Computed values

crystal & symmetry & case & functional & remark & result & measured \\
\hline
TiCo2Si & - & (110) film, about 8 Å thick, with Ni for the outermost Co & HSEsol & doubtful & work function 4.59 eV & - \\
Nb3 Se4 & P6₃/m & - & DFT-PBEsol & - & density of states within about 0.4 eV of the Fermi level 0.411 states/eV per atom & - \\
(110) As2 In3 Sb1 surface & Cmc2₁ & film thickness 13.0 Å & DFT (LDA) & - & electron affinity 4.46 eV & - \\
(001) Ge2 Y1 Zn2 surface & Cmcm & film thickness 6.0 Å & PET-MAD-S 1.6 (machine-learned potential) & - & surface energy 1.19 J/m2 & - \\
(100) Au2 Mg1 Sc2 surface & P4/mbm & film thickness 19.1 Å & BLYP & doubtful: the cells may differ in a second way, such as a distortion that only some of them made, so their differences needn't come from the stated change & density of states within about 0.2 eV of the Fermi level 0.792 states/eV per atom & - \\
Hg2 U1 & P6/mmm & - & DFT-HSE06 & doubtful: it includes the strain energy of another functional's geometry & formation energy -0.26 eV/atom & formation enthalpy = -3.9 kcal/mol \\
Bi1 Nb2 Pd9 & P4/mmm & point defect V_Nb×, supercell of 24 atoms & DFT-r2SCAN & - & mean outward shift of the defect site's first shell of neighbours -0.010 Å; largest shift of a host atom 0.321 Å & - \\
Y4PtAl3 & Pmm2 & neutral Pt vacancy, 32-atom cell & OFR2 & - & density of states within about 0.4 eV of the Fermi level 0.884 states/eV per atom & - \\
(100) Al2 As1 In1 P2 surface & I4̄m2 & film thickness 6.0 Å & SevenNet-l3i5 (machine-learned potential) & - & surface energy 0.74 J/m2 & - \\
Ga3 Ir2 Sc3 & P31m & point defect Irᵢ×, supercell of 24 atoms & DFT-HSE06 & - & density of states within about 0.4 eV of the Fermi level 0.480 states/eV per atom & - \\
(110) Au1 Ru1 Ta1 surface & I4mm & film thickness 4.7 Å & PBEsol+DMFT & - & largest lasting moment of a d shell in the paramagnet 0.121 μB; largest instantaneous moment of a d shell 1.520 μB; mass enhancement of the quasiparticles 1.078 & - \\
N1 Ti5 & C2/c & - & DFT-HSE06 & - & density of states within about 0.4 eV of the Fermi level 0.472 states/eV per atom & - \\
Sb1 Sc2 Se1 & R3̄m & - & DFT-HSE06 & - & density of states within about 0.4 eV of the Fermi level 0.376 states/eV per atom & - \\
Ta2NbW5 & Pmm2 & neutral W-on-Nb antisite, 32-atom cell, from the pure elements & r2SCAN+SOC & doubtful: it includes the strain energy of another functional's geometry & formation energy 0.05 eV & - \\
Te2 Ti1 & P6₃mc & point defect V_Te× (site 2 of 2), supercell of 24 atoms & DFT (LDA) & - & density of states within about 0.4 eV of the Fermi level 0.720 states/eV per atom & - \\
Al6 Co1 Ir1 Ni4 & Fmm2 & - & DFT-HSE06 & - & density of states within about 0.4 eV of the Fermi level 0.308 states/eV per atom & - \\